Simulation summary

an H2O impurity (one molecule, intact or as two OH) in underdense amorphous InGaZnO₄ (5.53 g/cm³) (at a site beside a void where it rests at charge 0 as two hydroxyls, with O bonded to Ga at 1.97 Å, Zn at 2.01 Å, and O bonded to Ga at 1.90 Å, Ga at 1.91 Å) was studied in HSE06 (relaxed in HSE06) (remark: a learned potential made the glass; not checked against measurements, and a related check on crystals missed; one site in one model; includes a lasting rearrangement of the glass), where its energy as two hydroxyls less that as the whole molecule equals -0.28 eV.
Within HSE06 (relaxed in HSE06), an interstitial H2O (molecular or as 2 OH) in a-In-Ga-Zn-O with In:Ga:Zn = 3:2:1 (at a site beside a void where it rests at charge 0 as two hydroxyls, with O bonded to Ga at 1.98 Å, In at 2.23 Å, In at 2.44 Å, and O bonded to Ga at 1.97 Å, In at 2.18 Å) (remark: a learned potential made the glass; not checked against measurements, and a related check on crystals missed; one site in one model) is found to have an energy as two hydroxyls less that as the whole molecule of -0.98 eV.
Within DD-PBE0, one added water molecule (whole or as two hydroxyls) in amorphous In-Zn oxide (In:Zn = 1:3) (at a site beside a void where it rests at charge 0 as two hydroxyls, with O bonded to Zn at 2.01 Å, Zn at 2.04 Å, Zn at 2.06 Å, and O bonded to Zn at 2.04 Å, Zn at 2.08 Å, Zn at 2.09 Å) (remark: a learned potential made the glass; not checked against measurements, and a related check on crystals missed; one site in one model) is found to have an energy as two hydroxyls less that as the whole molecule of -1.25 eV.
Within HSE06 (relaxed in HSE06), one added water molecule (whole or as two hydroxyls) in amorphous In-Ga oxide (In:Ga = 3:1) (at a site beside a void where it rests at charge 0 as two hydroxyls, with O bonded to In at 2.08 Å, In at 2.18 Å, and O bonded to Ga at 2.02 Å, In at 2.11 Å) (remark: a learned potential made the glass; not checked against measurements, and a related check on crystals missed; one site in one model) is found to have an energy as two hydroxyls less that as the whole molecule of -0.41 eV.
Within r²SCAN, one added water molecule (whole or as two hydroxyls) in amorphous In-Zn oxide (In:Zn = 1:1) (at a site beside a void where it rests at charge 0 as two hydroxyls, with O bonded to Zn at 1.99 Å, Zn at 2.10 Å, In at 2.30 Å, and O bonded to In at 2.15 Å, In at 2.23 Å) (remark: a learned potential made the glass; not checked against measurements, and a related check on crystals missed; one site in one model) is found to have an energy as two hydroxyls less that as the whole molecule of -0.49 eV.
Within HISS, one added water molecule (whole or as two hydroxyls) in amorphous In-Zn oxide (In:Zn = 5:1) (averaged over void-adjacent sites) (remark: a learned potential made the glass; not checked against measurements, and a related check on crystals missed) is found to have an energy as two hydroxyls less that as the whole molecule of -0.85 eV.
an interstitial H2O (molecular or as 2 OH) in a-In-Ga-Zn-O with In:Ga:Zn = 1:2:1 (at a site beside a void where it rests at charge 0 as two hydroxyls, with O bonded to In at 2.12 Å, In at 2.13 Å, and O bonded to Ga at 1.92 Å, Ga at 1.99 Å) was studied in r²SCAN (remark: a learned potential made the glass; not checked against measurements, and a related check on crystals missed; one site in one model; includes a lasting rearrangement of the glass), where its energy as two hydroxyls less that as the whole molecule equals -0.47 eV.
an interstitial H2O (molecular or as 2 OH) in a-In-Ga-Zn-O with In:Ga:Zn = 5:1:6 (at a site beside a void where it rests at charge 0 as two hydroxyls, with O bonded to In at 2.18 Å, In at 2.29 Å, In at 2.34 Å, and O bonded to Zn at 1.98 Å, In at 2.18 Å) was studied in HISS (remark: a learned potential made the glass; not checked against measurements, and a related check on crystals missed; one site in one model; includes a lasting rearrangement of the glass), where its energy as two hydroxyls less that as the whole molecule equals -0.52 eV.
Within r²SCAN, one added water molecule (whole or as two hydroxyls) in amorphous In-Ga oxide (In:Ga = 2:1) (at a site beside a void where it rests at charge 0 as a whole molecule, with O bonded to In at 2.39 Å) (remark: a learned potential made the glass; not checked against measurements, and a related check on crystals missed; one site in one model) is found to have an energy as two hydroxyls less that as the whole molecule of 0.03 eV.
Within HISS, an extra H2O (molecular or dissociated to form two hydroxyls) in amorphous In₂O₃ (at a site beside a void where it rests at charge 0 as two hydroxyls, with O bonded to In at 2.20 Å, In at 2.23 Å, and O bonded to In at 2.20 Å, In at 2.35 Å, In at 2.42 Å) (remark: a learned potential made the glass; not checked against measurements, and a related check on crystals missed; one site in one model) is found to have an energy as two hydroxyls less that as the whole molecule of -0.60 eV.
one added water molecule (whole or as two hydroxyls) in amorphous Ga-Zn oxide (Ga:Zn = 1:1) (at a site beside a void where it rests at charge 0 as two hydroxyls, with O bonded to Zn at 1.93 Å, Zn at 2.00 Å, Zn at 2.10 Å, and O bonded to Zn at 1.90 Å) was studied in HISS (remark: a learned potential made the glass; not checked against measurements, and a related check on crystals missed; one site in one model), where its energy as two hydroxyls less that as the whole molecule equals -0.08 eV.
Within HISS, an interstitial H2O (molecular or as 2 OH) in a-In-Ga-Zn-O with In:Ga:Zn = 1:3:2 (at a site beside a void where it rests at charge 0 as two hydroxyls, with O bonded to Ga at 1.86 Å, Zn at 1.94 Å, and O bonded to Ga at 1.87 Å) (remark: a learned potential made the glass; not checked against measurements, and a related check on crystals missed; one site in one model) is found to have an energy as two hydroxyls less that as the whole molecule of -0.21 eV.
Within HISS, one added water molecule (whole or as two hydroxyls) in amorphous Ga-Zn oxide (Ga:Zn = 1:5) (at a site beside a void where it rests at charge 0 as two hydroxyls, with O bonded to Zn at 2.01 Å, Zn at 2.05 Å, Zn at 2.09 Å, and O bonded to Ga at 1.94 Å, Zn at 2.07 Å, Zn at 2.12 Å) (remark: a learned potential made the glass; not checked against measurements, and a related check on crystals missed; one site in one model; includes a lasting rearrangement of the glass) is found to have an energy as two hydroxyls less that as the whole molecule of -0.40 eV.
an interstitial H2O (molecular or as 2 OH) in a-In-Ga-Zn-O with In:Ga:Zn = 10:1:1 (at a site beside a void where it rests at charge 0 as two hydroxyls, with O bonded to In at 2.12 Å, In at 2.14 Å, and O bonded to In at 2.12 Å, In at 2.18 Å) was studied in HSE (remark: a learned potential made the glass; not checked against measurements, and a related check on crystals missed; one site in one model), where its energy as two hydroxyls less that as the whole molecule equals -0.73 eV.
an interstitial H2O (molecular or as 2 OH) in a-In-Ga-Zn-O with In:Ga:Zn = 3:1:2 (at a site beside a void where it rests at charge 0 as two hydroxyls, with O bonded to Zn at 2.05 Å, In at 2.23 Å, In at 2.36 Å, and O bonded to In at 2.07 Å, In at 2.15 Å) was studied in r²SCAN (remark: a learned potential made the glass; not checked against measurements, and a related check on crystals missed; one site in one model), where its energy as two hydroxyls less that as the whole molecule equals -0.25 eV.
one added water molecule (whole or as two hydroxyls) in amorphous In-Ga-Zn oxide (In:Ga:Zn = 1:3:6) (at a site beside a void where it rests at charge 0 as two hydroxyls, with O bonded to Zn at 1.93 Å, Zn at 1.93 Å, and O bonded to Ga at 1.86 Å, Zn at 1.92 Å) was studied in r²SCAN (remark: a learned potential made the glass; not checked against measurements, and a related check on crystals missed; one site in one model; includes a lasting rearrangement of the glass), where its energy as two hydroxyls less that as the whole molecule equals -0.66 eV.